1. orthorhombic Zn3CdSe4 in Amm2: DFT-r2SCAN threshold energy for strong absorption (10 per micrometer) 3.231 eV, real refractive index (193 nm) 2.380, optical extinction coefficient at a wavelength of 193 nm 1.718
2. monoclinic Cd2Nb2O7 in C2/m: DFT-HSE06 threshold energy for strong absorption (10 per micrometer) 4.945 eV, reflectance at 589 nm 10.78 %, real refractive index (589 nm) 1.978, optical extinction coefficient at a wavelength of 589 nm 0.000, real refractive index (193 nm) 2.316, optical extinction coefficient at a wavelength of 193 nm 0.749
3. tetragonal CsK3Te2Cl8I4 in P-4m2: TASK threshold energy for strong absorption (10 per micrometer) 2.747 eV, reflectance at 589 nm 14.98 %, real refractive index (589 nm) 2.263, optical extinction coefficient at a wavelength of 589 nm 0.000, real refractive index (193 nm) 1.742, optical extinction coefficient at a wavelength of 193 nm 1.016
4. tetragonal Na3BiO4 in I4/mmm: mBJ threshold energy for strong absorption (10 per micrometer) 2.745 eV, reflectance at 589 nm 13.21 %, real refractive index (589 nm) 2.142, optical extinction coefficient at a wavelength of 589 nm 0.000, real refractive index (193 nm) 1.499, optical extinction coefficient at a wavelength of 193 nm 1.072
5. Sc2VAsO8 in I-4m2: DFT-r2SCAN threshold energy for strong absorption (10 per micrometer) 4.044 eV, reflectance at 589 nm 14.17 %, real refractive index (589 nm) 2.207, optical extinction coefficient at a wavelength of 589 nm 0.000, real refractive index (193 nm) 2.680
6. orthorhombic Ca2MgTe2S in Immm: DFT-PBEsol threshold energy for strong absorption (10 per micrometer) 2.921 eV, reflectance at 589 nm 25.16 %, real refractive index (589 nm) 3.013, optical extinction coefficient at a wavelength of 589 nm 0.004, real refractive index (193 nm) 1.484, optical extinction coefficient at a wavelength of 193 nm 2.111
7. tetragonal B2CSe in I-42d: rMGGAC threshold energy for strong absorption (10 per micrometer) 4.561 eV, reflectance at 589 nm 23.11 %, real refractive index (589 nm) 2.852, optical extinction coefficient at a wavelength of 589 nm 0.002, real refractive index (193 nm) 4.118, optical extinction coefficient at a wavelength of 193 nm 2.196
8. monoclinic Bi4SeTe5 in P2/m: r2SCAN+D4 threshold energy for strong absorption (10 per micrometer) 1.382 eV, reflectance at 589 nm 61.08 %, real refractive index (589 nm) 6.223, real refractive index (193 nm) 1.077, optical extinction coefficient at a wavelength of 193 nm 1.054
9. trigonal GaGeS3 in P-31m: rev-vdW-DF2 threshold energy for strong absorption (10 per micrometer) 2.017 eV, reflectance at 589 nm 37.36 %, real refractive index (589 nm) 4.010, optical extinction coefficient at a wavelength of 589 nm 0.713, real refractive index (193 nm) 2.383, optical extinction coefficient at a wavelength of 193 nm 1.981
10. Si in P43212: DFT-HSE06 threshold energy for strong absorption (10 per micrometer) 2.396 eV, reflectance at 589 nm 46.26 %, real refractive index (589 nm) 5.253, optical extinction coefficient at a wavelength of 589 nm 0.064, real refractive index (193 nm) 1.108, optical extinction coefficient at a wavelength of 193 nm 3.034 [lab value: Si (Fd-3m): refractive index = 3.42 (infrared)]
11. monoclinic Te3SeO8 in Pm: HSE06+D3 threshold energy for strong absorption (10 per micrometer) 5.002 eV, reflectance at 589 nm 11.58 %, real refractive index (589 nm) 2.032, optical extinction coefficient at a wavelength of 589 nm 0.000, real refractive index (193 nm) 2.474, optical extinction coefficient at a wavelength of 193 nm 1.130
12. monoclinic Cs2Rb4Au6SbAs3 in Pm: DFT-r2SCAN threshold energy for strong absorption (10 per micrometer) 2.078 eV, reflectance at 589 nm 36.86 %, real refractive index (589 nm) 4.013, optical extinction coefficient at a wavelength of 589 nm 0.542, real refractive index (193 nm) 1.336, optical extinction coefficient at a wavelength of 193 nm 1.147
13. cubic ZrAuIn in F-43m: DFT-r2SCAN threshold energy for strong absorption (10 per micrometer) 1.220 eV, reflectance at 589 nm 53.84 %, real refractive index (589 nm) 4.995, optical extinction coefficient at a wavelength of 589 nm 2.709, optical extinction coefficient at a wavelength of 193 nm 2.365
14. monoclinic Ag2AlBS4 in C2: EV93 threshold energy for strong absorption (10 per micrometer) 3.400 eV, reflectance at 589 nm 21.15 %, real refractive index (589 nm) 2.703, optical extinction coefficient at a wavelength of 589 nm 0.000, real refractive index (193 nm) 2.394, optical extinction coefficient at a wavelength of 193 nm 1.592
15. rock-salt MgTe: DFT-r2SCAN threshold energy for strong absorption (10 per micrometer) 2.997 eV, reflectance at 589 nm 26.13 %, real refractive index (589 nm) 3.091, optical extinction coefficient at a wavelength of 589 nm 0.000, real refractive index (193 nm) 1.745, optical extinction coefficient at a wavelength of 193 nm 2.741
16. orthorhombic LaYLu2O6 in Pmn21: DFT-PBEsol threshold energy for strong absorption (10 per micrometer) 4.655 eV, reflectance at 589 nm 14.97 %, real refractive index (589 nm) 2.262, optical extinction coefficient at a wavelength of 589 nm 0.000, real refractive index (193 nm) 2.771, optical extinction coefficient at a wavelength of 193 nm 1.034
17. orthorhombic Ag2SiS3 in Cmc21: evGW0@r2SCAN threshold energy for strong absorption (10 per micrometer) 3.545 eV, reflectance at 589 nm 18.72 %, real refractive index (589 nm) 2.525, optical extinction coefficient at a wavelength of 589 nm 0.000, real refractive index (193 nm) 2.572, optical extinction coefficient at a wavelength of 193 nm 1.464
18. hexagonal Ge3Si3N8 in P-6, hafnium incorporated on the germanium sublattice, 1 in every 6 substituted: TASK threshold energy for strong absorption (10 per micrometer) 5.839 eV, reflectance at 589 nm 11.46 %, real refractive index (589 nm) 2.024, optical extinction coefficient at a wavelength of 589 nm 0.000, real refractive index (193 nm) 2.564, optical extinction coefficient at a wavelength of 193 nm 0.374
19. Ag4TiTe4 in I-42m: DFT-HSE06 threshold energy for strong absorption (10 per micrometer) 2.141 eV, reflectance at 589 nm 33.53 %, real refractive index (589 nm) 3.705, optical extinction coefficient at a wavelength of 589 nm 0.400, real refractive index (193 nm) 2.217, optical extinction coefficient at a wavelength of 193 nm 1.675
20. wurtzite BeO in P63mc: PBEsol+D3(BJ) threshold energy for strong absorption (10 per micrometer) 7.747 eV, reflectance at 589 nm 7.621 %, real refractive index (589 nm) 1.763, optical extinction coefficient at a wavelength of 589 nm 0.000, real refractive index (193 nm) 1.951, optical extinction coefficient at a wavelength of 193 nm 0.000 [lab value: refractive index = 1.724 (at 589 nm)]
21. monoclinic Ag2Cu4AsPS8 in Pm: DFT-HSE06 threshold energy for strong absorption (10 per micrometer) 3.223 eV, reflectance at 589 nm 23.41 %, real refractive index (589 nm) 2.872, optical extinction coefficient at a wavelength of 589 nm 0.085, real refractive index (193 nm) 2.251, optical extinction coefficient at a wavelength of 193 nm 1.140
22. triclinic YBi5Sc2O12 in P1: DFT-r2SCAN threshold energy for strong absorption (10 per micrometer) 3.462 eV, reflectance at 589 nm 18.12 %, real refractive index (589 nm) 2.483, optical extinction coefficient at a wavelength of 589 nm 0.000, real refractive index (193 nm) 2.275, optical extinction coefficient at a wavelength of 193 nm 1.611
23. tetragonal Ag2CuVTe4 in P-42m: DSH threshold energy for strong absorption (10 per micrometer) 2.487 eV, reflectance at 589 nm 28.82 %, real refractive index (589 nm) 3.318, optical extinction coefficient at a wavelength of 589 nm 0.002, real refractive index (193 nm) 1.922, optical extinction coefficient at a wavelength of 193 nm 1.351
24. Fe2Si3Ge5As3P5 in P1: DFT-PBEsol threshold energy for strong absorption (10 per micrometer) 1.538 eV, reflectance at 589 nm 51.49 %, real refractive index (589 nm) 5.567, optical extinction coefficient at a wavelength of 589 nm 1.667, real refractive index (193 nm) 1.124, optical extinction coefficient at a wavelength of 193 nm 2.914